Calculated properties

Formula	Symmetry	System	Functional	Remark	E_step per period along the step [meV]	Step energy per unit length [meV/Å]
cobalt metal	#225	step edge parallel to [011] between (100) terraces, unreconstructed, one layer high, from the vicinal (3 -1 1) surface with terraces 3.7 Å wide	r2SCAN+rVV10 on rescaled PBEsol geometries	this method missed its lab check	324	130.7